metathesis reaction HfI4 + Al(CH3)2Cl → HfClI3 + Al(CH3)2I in the gas phase | ωB97X-D3(BJ) | reaction entropy ΔSr (298 K, 1 bar): 17.3 J/(mol K) | ΔZPVE from reactants to products: 0.2 kJ/mol
gas-phase abstraction Ir(MeCp)(chd) + H → Ir(cyclo[C(CH2)CHCHCHCH])(chd) + H2, chd: 1,3-cyclohexadiene | ωB97X-D3(BJ) | reaction entropy ΔSr (298 K, 1 bar): 17.3 J/(mol K) | ΔZPVE from reactants to products: -9.8 kJ/mol
metathesis reaction TiBr4 + BCl3 → TiBr3Cl + BBrCl2 in the gas phase | ωB97X-D3(BJ) | reaction entropy ΔSr (298 K, 1 bar): 24.1 J/(mol K) | ΔZPVE from reactants to products: -0.3 kJ/mol
vapor-phase SiH4 addition to WO2Cl2 producing WH(O)(SiH3O)Cl2 | ωB97X-D3(BJ) | reaction entropy ΔSr (298 K, 1 bar): -126.2 J/(mol K) | ΔZPVE from reactants to products: 9.2 kJ/mol
the gas-phase abstraction Ru(dmbd)(CO)3 + CH3 → Ru(CH3C(CH2)C(CH2)CH2)(CO)3 + CH4, dmbd: 2,3-dimethylbutadiene | ωB97X-D3(BJ) | reaction entropy ΔSr (298 K, 1 bar): -2.3 J/(mol K) | ΔZPVE from reactants to products: 3.5 kJ/mol
vapor-phase oxidative addition (OA) step RhCl(PF3)2 + SiH2Cl2 → RhH(SiHCl2)Cl(PF3)2 | ωB97X-D3(BJ) | reaction entropy ΔSr (298 K, 1 bar): -171.8 J/(mol K) | ΔZPVE from reactants to products: 2.5 kJ/mol
gas-phase reaction MoO2Br2 + Si(OOH)(OSiH3)3 → MoO2(OOSi(OSiH3)3)Br + HBr, second reactant: a molecular model of a hydroperoxide; surface modeled: silica | ωB97X-D3(BJ) (remark: the new group bends back onto the metal, which a surface may not allow) | reaction entropy ΔSr (298 K, 1 bar): -66.6 J/(mol K) | ΔZPVE from reactants to products: -10.9 kJ/mol
gas-phase silylation reaction SiH3N(CH3)2 + SiHCl3 → SiH3SiCl3 + HN(CH3)2 | ωB97X-D3(BJ) | reaction entropy ΔSr (298 K, 1 bar): 2.7 J/(mol K) | ΔZPVE from reactants to products: 4.4 kJ/mol